DFT results

## zinc-blende GaAs in F-43m, Sn migration by the interstitial mechanism, path: the lowest for long-range travel, charge +2
DFT (r2SCAN) results
remark: a rival form or path lies close; this method missed its lab check
migration energy Em at ΔV/V0 = -1.5% (hydrostatic): 1.239 eV
migration energy Em at ΔV/V0 = +1.5% (hydrostatic): 1.250 eV
migration energy at -2% biaxial strain in the (001) plane for the most favorable orientation: 1.131 eV
migration energy at +2% biaxial strain in the (001) plane for the most favorable orientation: 1.187 eV
migration energy at -1% strain under uniaxial stress along [110], most favorable orientation: 1.209 eV
migration energy at +1% strain under uniaxial stress along [110], most favorable orientation: 1.226 eV

## Ta4N3 in No. 139, nickel on the nitrogen site, an ordered alloy, the lowest of the inequivalent sites
DFT (r2SCAN) results
remark: not checked against measurements
dissolution energy of Ni with bulk Ni and N2 as reference states: 4.81 eV

## transition state in the aqueous cleavage of the Ge-Ge bond of Ge(GeH3)(SiH3)(OH)-GeH3 (a cluster model of SiGe) by water, 3 further explicit waters, in pure water, direct path with no adduct; at this point: Ge-O forms, Ge-Ge breaks and H transfer
ωB97M-V/SMD//B3LYP-D4 results
bond order (Wiberg) of the Ge–Ge linkage to the departing fragment: 0.17
charge of the central Ge in Knizia's intrinsic atomic orbital scheme: 0.80 e
intrinsic atomic orbital (IAO) charge of the departing germanium: -0.36 e
bond order (Wiberg) of the nascent Ge–O bond: 0.52

## reaction [La(HO2)(H2O)7]²⁺ ⇌ [La(HO2)(OH)(H2O)6]⁺ + H⁺ in aqueous solution, ligand, in any protonation state: peroxide
ωB97M-V/C-PCM//B3LYP-D4 with no outer waters and a literature proton hydration energy results
remark: the same calculation in ωB97M-V/SMD missed its lab check
acid ionization constant (pK_a) at 25 °C: 9.5

## amorphous In-Ga-O with In:Ga = 1:1, O atom (bonded to 2 In and 1 Ga; 2.53 Å from the defect) at interstitial H (charge -1; as H on metal; nearest metals Ga at 1.8 Å, In at 2.0 Å, In at 2.7 Å, In at 3.1 Å and In at 3.4 Å)
DFT (r2SCAN) results
remark: not checked against measurements; a learned potential made the glass; usually not the lowest form at this charge; includes a lasting rearrangement of the glass; without the cell's charged background, about 0.2 eV higher per unit of positive charge; with the core hole its sign may differ
initial-state contribution to the O 1s binding energy shift from the average over O atoms in the defect-free film: -0.37 eV
initial-state chemical shift of the O 1s XPS binding energy from the same atom's defect-free value: 0.24 eV

## ZrO2 in the monoclinic P21/c structure, Sn content 3.12% of cation sites, uncompensated oxygen-vacancy content 3.12% of oxygen sites, stress-free, one quasi-random Zr31SnO62 cell
HSE06 on r2SCAN+rVV10 geometries results
remark: not checked against measurements
highest occupied state relative to that of the ferroelectric Pca2_1 phase (anion alignment): -0.15 eV
CBO with respect to the polar Pca21 phase, aligned at the anions: -0.05 eV

## the reaction NO* → N* + O* on Al-terminated Al3Ta(110)
RPBE//rev-vdW-DF2 results
remark: not checked against measurements
ΔEr (each adsorbed species calculated separately): -3.01 eV

## pyridine adsorbed on AlN(0001), with NH2 on three in four of the top Al atoms and NH3 on the rest, coverage 1.00 per nm², intact
r2SCAN+rVV10 results
remark: the slab has an unscreened polarization field
smallest interatomic distance between non-bonded adsorbate N and surface H atoms: 2.68 Å

## reaction NiCp(NO)* → Ni(Cp)* + NO* on Ni(111)
RPBE//rev-vdW-DF2 results
transition-state energy relative to the adsorbed reactant: 0.38 eV
ETS − E(gas-phase reactant): -0.18 eV

## exchange reaction AlH(CH3)2(g) + Al(C2H5)3(g) → AlH(C2H5)(CH3)(g) + Al(C2H5)2(CH3)(g)
CCSD(T)//ωB97X-D3(BJ) results
remark: not checked against measurements
298 K reaction enthalpy: 0.1 kJ/mol

## loss of H from cyclo[C(C(C)(CH3))CHCHC(CH2)CHCH]* to the surface, giving cyclo[C(C(C)(CH3))CHCC(CH2)CHCH]* + H*, on Ru(0001)
optB88-vdW//rev-vdW-DF2 results
remark: not checked against measurements
ΔEr (each adsorbed species calculated separately): 0.43 eV

## gas-phase protolysis Cu(hfac)(vtms) + HCl → Cu(vtms)Cl + Hhfac, Hhfac: hexafluoroacetylacetone (enol), hfac: hexafluoroacetylacetonate, vtms: vinyltrimethylsilane, SiC5H12
ωB97X-D3(BJ) results
ΔS‡(298 K, 1 bar) relative to separated reactants on the singlet surface: -155.4 J/(mol K)
ZPE(TS) − ΣZPE(isolated reactants) for the singlet path: 0.9 kJ/mol

## fragmentation of a free CrO molecule into Cr⁺ + O⁻ by inelastic electron scattering
ωB97M-V//ωB97X-D3(BJ) results
remark: not checked against measurements; unsure, as CCSD(T) disagrees
thermochemical threshold Eth(0 K): 9.51 eV

## wurtzite GaN, gallium antisite on the nitrogen site, charge 0, spin 1, about C3v symmetry, nucleus: N with 4 Ga at 1.93 to 1.97 Å, 3.25 Å from the atom with the most spin, mean of 6 alike
r2SCAN on HSE06 geometries results
remark: in a test radical the isotropic part was over 25% off the all-electron value
a_iso(¹⁴N): 11.4 MHz
dipolar hyperfine coupling T of ¹⁴N (A∥ = A_iso + 2T): 1.91 MHz

## otherwise clean Si(001)-(2×1) surface, reaction Br* + H* → HBr(g) (recombinative desorption) at neighbouring atoms of two dimers in one row (Si-Br and Ge-H), 2.36 nm² cell
HSE06-D3(BJ)//r2SCAN+rVV10 results
remark: not checked against measurements; a state with two lone dangling bonds may have a lower, spin-polarized form
energy change of reaction, final state = separated products: 2.36 eV

## Mo(110) with 5.4 Cl per nm² on its terrace, etch step *MoCl3 + *Cl → MoCl4(g) (the Mo is an adatom, and takes Cl from the terrace), 1.12 nm² cell
rev-vdW-DF2//r2SCAN+rVV10 results
remark: not checked against measurements; a structure isn't fully relaxed; its electronic state is in doubt
activation energy Ea: 0.17 eV
barrier for the reverse step, starting from the adsorbed products: 0.51 eV

## Mg-substituted (112)[1-10] STGB (Si site) of C11b MoSi2, 1.22 solute atoms per nm²
RPBE results
remark: not checked against measurements
most-stable-site segregation energy, bulk MoSi2 same-site reference, negative when bound: -0.54 eV

## isolated neutral H–Sr diatomic system, lowest electronic state found, spin-unrestricted
scalar-relativistic r2SCAN results
number of spin-up minus spin-down electrons with the atoms 0.1 Å apart: 1
number of spin-up minus spin-down electrons with the atoms 0.125 Å apart: 1
number of spin-up minus spin-down electrons with the atoms 0.15 Å apart: 1
number of spin-up minus spin-down electrons with the atoms 0.2 Å apart: 1
number of spin-up minus spin-down electrons with the atoms 0.25 Å apart: 1
number of spin-up minus spin-down electrons with the atoms 0.3 Å apart: 1

## amorphous SiC:H dielectric whose H atomic fraction is 42% (represented by Si40C44H60), reaction Si-Si + NH3 → Si-NH2 + H-Si of one molecule with one Si-Si bond, at one 2.39 Å bond picked for a low transition state, with the attacked Si bonded to 2 C and 2 Si, and the leaving Si to 1 H, 2 C and 1 Si at angles of 98°, 116° and 116° to the bond
rev-vdW-DF2 on r2SCAN+rVV10 geometries results
remark: not checked against measurements; the glass is a bond-switching model
reactant complex energy with respect to the isolated molecule and the empty glass: 0.11 eV

## bare Pt(111), reaction Hf(NMe2)4 → C8H23HfN4* + H* (by C-H scission; Hf(NMe2)4 = tetrakis(dimethylamido)hafnium) at a full inhibitor layer of acetylacetone (enol) (bound by Hacac → C5H7O2* + ½ H2; 2.4 per nm²), less one molecule per cell,, 1.67 nm² cell, gas at 10 Pa
transition-state theory on r2SCAN+rVV10 results
remark: not checked against measurements; with estimated vibrations
Arrhenius activation energy of the reaction from the adsorbed state at 250 °C: 0.29 eV
log10(ν / s⁻¹) of the reaction out of the adsorbed state at 250 °C: 9.2
log10[k(250 °C)/s⁻¹] for the adsorbed precursor state reacting: 6.4
log10 of the rate constant of the reverse reaction in s⁻¹ at 250 °C: 5.4
base-10 logarithm of the reactive sticking coefficient, 250 °C: -0.9

## Rh(CH2CHCHCH2)Cp adsorbed on Rh(211) precovered with 11.2 H per nm², 1.78 nm² cell
rev-vdW-DF2 results
shortest Rh(adsorbate)–Rh(surface) bond length: 2.64 Å
minimum bond length from adsorbed-species carbon to surface rhodium: 2.12 Å
longest C-C bond length in the adsorbate: 1.49 Å
maximum Rh–C bond distance in the adsorbate: 2.37 Å

## bare TiN(100) surface, full inhibitor layer of 1-hexyne (bound by BuCCH → C6H9* + ½ H2), 1.78 nm² cell, 5.6 molecules per nm²
r2SCAN+rVV10 results
remark: its electronic state is in doubt; the full layer is unfavourable at 200 °C and 100 Pa
work function: 3.55 eV

## β-Ga2O3 in C2/m, Ti on Ga's site, charge +1, on the Ga site with 6 O at 1.94 to 2.08 Å, atom: Ga with 4 O at 1.82 to 1.87 Å, 3.3 Å from the defect
r2SCAN ΔSCF results
remark: such values missed their lab check, which had only other elements
Ga 2p core-level shift relative to the same site in the perfect crystal: 0.49 eV
Ga 2p binding energy minus its site-averaged value in the defect-free lattice: 0.53 eV
Ga 2p initial-state CLS vs. the equivalent site in defect-free bulk: 0.53 eV
screening contribution to the Ga 2p binding-energy shift with respect to the corresponding site in the pristine crystal: -0.04 eV

## the reaction CH3C(N)CHO* + O* → CH3C(N)CO* + OH* on Cu(111)
harmonic transition-state theory on rev-vdW-DF2 results
remark: this method missed its lab check on barriers
log10 of the forward reaction rate per site in s⁻¹ at unit coverages and 200 °C: 3.6
log10 of the forward reaction rate per site in s⁻¹ at unit coverages and 300 °C: 5.5
log10 of the forward reaction rate per site in s⁻¹ at unit coverages and 400 °C: 6.8
log10 of the reverse rate coefficient in s⁻¹ per surface site at 300 °C, for unit coverages of the reacting species: 5.1

## monoclinic HfO2 in No. 14, iridium on the hafnium site, net spin 1 μB at charge -2 and 0 μB at charge -3
hybrid DFT (HSE06) results
remark: one charge is never the lowest (negative U); the host also self-traps holes; such values missed their lab check
0 K emission peak width (FWHM) for capture of a VBM hole by the -3 charge state: 0.46 eV

## adsorbate-free (111) surface of CoSi2 with Si/Co/Si as its top three atomic layers, surface Co atom (bonded to 7 Si, and to S of the adsorbate; 0.3 Å below the adsorbate-free surface's top heavy atom) beside intact adsorbed EtSH, coverage 0.91 per nm²
RPBE ΔSCF on r2SCAN+rVV10 geometries results
remark: its lab check passed, but had no case like this; its calibration, in a metal, may not carry over
cobalt 2p3/2 electron binding energy below the Fermi level after calibration against a single experimental peak: 778.46 eV

## amorphous InGaZnO4 with a low mass density of 5.24 g cm⁻³, In atom (with a share of the trapped electrons; neighbours O at 2.15, 2.23 and 2.40 Å; nearest metal Zn at 2.63 Å; 3.1 Å from the defect) at interstitial H (charge -1; as a hydroxyl; nearest metals Zn at 2.4 Å, Zn at 2.5 Å, Zn at 2.6 Å, In at 3.1 Å and Ga at 3.3 Å)
LAK ΔSCF on r2SCAN geometries results
remark: not checked against measurements; a learned potential made the glass; metals trap two of the electrons, and in HSE06 such forms are almost never as stable as charge +1; includes a lasting rearrangement of the glass; without the cell's charged background, about 0.2 eV higher per unit of positive charge
In 3d core-level binding energy shift relative to the In average in the defect-free film: -0.04 eV

## F-terminated Si(100)-(2×1) (one F per dimer atom), C atom (in CH3AlCl; bonded to 3 H and Al) of reacted AlMe2Cl (split into CH3AlClF (with F from the slab, on F) and CH3 (on Si)), coverage 0.85 per nm²
PBEsol ΔSCF on r2SCAN+rVV10 geometries results
remark: not checked against measurements; other products may be lower
C 1s XPS chemical shift vs. gas-phase Al(CH3)2Cl (its C bonded to 3 H and Al): -0.17 eV

## β-Si3N4 in No. 176, aluminum–vacancy complex (Al_Si–V_N), in its lowest form at each charge
DD-r2SCAN results
remark: the supercell may bias an open shell's anisotropy; not checked against measurements
lowest eigenvalue of the elastic dipole tensor in charge state -1, with the Fermi level at the VBM (positive for lattice expansion): -4.7 eV
middle eigenvalue of the elastic dipole tensor, charge state -1, EF at the valence band maximum (positive for lattice expansion): 4.5 eV
largest principal value of the elastic dipole tensor in charge state -1 with the Fermi level at the VBM (positive for lattice expansion): 9.9 eV

## gas-phase reaction GeH3Br → GeH3 + Br
CCSD(T)//PBE0-D3(BJ) results
DH_298 (bond dissociation enthalpy): 340.5 kJ/mol

## gaseous Mg(OMe), name: methoxomagnesium
CCSD(T)//ωB97X-D3(BJ) results
remark: not checked against measurements
vertical ionization potential: 7.41 eV
first adiabatic ionization energy: 7.32 eV
vertical EA: 1.13 eV
adiabatic electron affinity (AEA): 1.21 eV
anion VDE: 1.27 eV

## amorphous SiO2 with 4.1 Si-CH3 per nm², etch step (*O)2Si(CH3)2 + HF(g) → (*O)2SiF(CH3) + CH4(g) (HF replacing CH3), at the Si that starts bonded to O at 1.64, O at 1.65, C at 1.84 and C at 1.85 Å, whose 1.84 Å bond breaks, 1.45 nm² cell
HSE06-D3(BJ)//r2SCAN+rVV10 results
remark: not checked against measurements; may include the release of crowding strain; one patch of a glass that a learned potential made; one site of one small amorphous model
ΣE(isolated products) − ΣE(isolated reactants): -2.18 eV
relative energy of the adsorbed product state (separated reactants = 0): -2.26 eV
desorption energy of the gas-phase product: 0.09 eV